Simulation summary

- α-cristobalite SiO2(101) with 4.9 single silanols per nm², then modified (added HCl: 0.6 per nm²), recoil ejection of H2O from the surface, kick along the outward normal to the group H2O as a whole, which has no covalent bonds to the surface and whose O lies 0.34 Å below the highest atom, 1.63 nm² cell at 0 K: r²SCAN molecular dynamics (remark: not checked against measurements) estimated kinetic energy of outward center-of-mass motion of escaped H2O for a recoil of 0.7686 eV 0.08 eV, estimated kinetic energy of outward center-of-mass motion of escaped H2O for a recoil of 1.281 eV 0.59 eV
- α-alumina, nearest-neighbor Cu_i–C_O pair, charge +1, spin 1, about C1 symmetry, nucleus: Cu with 1 C at 1.89 Å, 5 O at 1.98 to 2.11 Å and 2 Al at 2.21 to 2.27 Å, part of the defect, 1.89 Å from the atom with the most spin: HSE06 (remark: transition-metal guests' couplings missed their lab check; much of the isotropic part may be the PAW potential's error; the orbital term is left out, and may be large) smallest-magnitude principal value of the ⁶³Cu hyperfine tensor -52.3 MHz, middle-magnitude principal ⁶³Cu HFCC 62.6 MHz, principal value of A(⁶³Cu) with the largest magnitude 339 MHz, core-electron part A1c of the ⁶³Cu contact hyperfine coupling -65.9 MHz
- V_O in amorphous In-Ga-Zn-O (In:Ga:Zn = 5:1:3 at. ratio), 168-atom cell, configuration 2: HISS + transition-state theory with r²SCAN prefactors (remark: a learned potential made the glass; not checked against measurements; corrected for the glass's own relaxation) activation energy for defect diffusion (charge +2, 100–400 °C) 1.91 eV, Arrhenius pre-exponential of the diffusivity as log10(D0 in cm²/s), q = +2, T = 100–400 °C 1.4
- a free-standing (111) film of 2 cation layers cut from non-polar orthorhombic (Pbcn) HfO2, indexed on a 4.9 × 5.7 × 5.2 Å cell, bare: PBEsol on r²SCAN+rVV10 geometries (remark: not checked against measurements; it may have no barrier to the lower form; only metastable) surface formation energy (mean of both faces) 1.35 J m-2, energy difference E − Em (m: bulk monoclinic P21/c phase) 1143.3 meV per cation, absolute vacuum-level difference between the two surfaces 0.00 eV
- polar Pca2_1 HfO2(001) slab between the N faces of two TiN(111) electrodes shorted together, monodomain film of 8 cation layers, rocksalt TiN electrodes strained to the film lattice, sharp interfaces, P relative to cubic fluorite: r²SCAN+rVV10 (remark: not checked against measurements; an electrode reconstructed) out-of-plane polarization at the film center normalized to the bulk value 127 %
- homogeneous gas reaction in which SiHCl(CH3)2 and SiH4 swap ligands to yield SiH2ClCH3 and SiH3CH3: r²SCAN-D4//ωB97X-D3(BJ) (remark: not checked against measurements) enthalpy of reaction at 298 K 12.1 kJ mol⁻¹
- amorphous In-Ga-Zn oxide (In:Ga:Zn = 2:1:2), Ga atom (bonded to 4 O; 3.81 Å from the defect) at an O vacancy with one H 2.1 Å away (charge -1; as H on metal; the missing O was bonded to 3 In and 1 Zn; the metals nearest to the vacant site are Zn at 1.7 Å, In at 1.7 Å, In at 2.1 Å, In at 2.6 Å and Zn at 3.6 Å): LAK on r²SCAN geometries (remark: such values missed their lab check; a learned potential made the glass; it may ionize in a larger cell; metals trap two of the electrons, and in HSE06 such forms are almost never as stable as charge +1) C_Q(⁷¹Ga) -16.0 MHz
- ordered Hf0.5Zr0.5O2 (space group Pc), nearest-neighbor Vac_Hf–W_Hf pair, polar orthorhombic phase, Hf and Zr in alternate (001) planes, charge -3, spin 1/2, about C1 symmetry, nucleus: W with 7 O at 1.82 to 2.32 Å, part of the defect and with the most spin: DD-PBE0 on HSE06 geometries (remark: transition-metal guests' couplings missed their lab check; much of the isotropic part may be the PAW potential's error; the PAW potential made test molecules' isotropic parts too large; the orbital term is left out, and may be large; the isotropic part lacks core polarization) A_iso(¹⁸³W) -194 MHz
- CoSi2 (cobalt disilicide) (space group Fm-3m), (111) cleavage with N replacing Si atoms at the fracture plane, C1 fluorite type, N density 2.05 nm⁻² (1/4 planar primitive cells), cell kept neutral, split between atomic planes 1.53 Å apart, Si as the outermost layer on each side: RPBE on rescaled r²SCAN geometries (remark: not checked against measurements; may be of another magnetic state) segregation energy per N atom from the bulk to the relaxed fracture surface (negative for an embrittler) -1.83 eV, relative change in relaxed work of separation with respect to the pure crystal -22.3 %, relaxed work of separation W_sep (both surfaces combined) 2.04 J m-2
- IrO(EtCp) adsorbed on Ir(100): rev-vdW-DF2 (remark: this method missed its lab check; an adsorbate's ring lies on the surface, and has nearly left its metal) reaction energy to form it from solid iridium and gaseous CH4, H2O and H2 5.47 eV
- reaction Cu(hfac)(cod)* → Cu(cyclo[CCH2CH2CHCHCH2CH2CH])(hfac)* + H* on Al-terminated θ-CuAl2(001) precovered with 1.6 hfac per nm², 1.83 nm² cell, cod: 1,5-cyclooctadiene, hfac: hexafluoroacetylacetonate: r²SCAN+rVV10//rev-vdW-DF2 (remark: the same calculation in rev-vdW-DF2 missed its lab check on clean surfaces' barriers; the barrier may be far too high, as the path may not begin at the reactant's lowest pose; the surface itself rearranges; the layer rearranges into a higher form than its reference, and a lower one may exist) energy of the activated complex relative to the reactant in the gas phase -1.32 eV
- Ge-Ge bond-breaking attack of HF2⁻(aq) on the GeH2(GeH3)-GeH3 cluster model of germanium, 6 more waters included explicitly, 1 mol dm⁻³ etchant, proceeds directly with no adduct: B3LYP-D4/C-PCM (remark: this method missed its lab check; rough, as its top isn't a saddle; ωB97M-V's barriers for Ge and SiGe are far above those from measured etch rates) ΔG at 25 °C from the lower to the upper of the two points defining the ωB97M-V barrier 160.1 kJ mol⁻¹